DFT results

Q: What does DFT (PBEsol) give for the (010) surface of AuAg4Sn (space group Amm2) (9.2 Å film)?
A: The workfunction is 4.42 eV.

Q: What does hybrid DFT (HSE06) give for Cs2AgAuCl4F2 (space group Fmmm)?
A: The E_f is -1.39 eV/atom.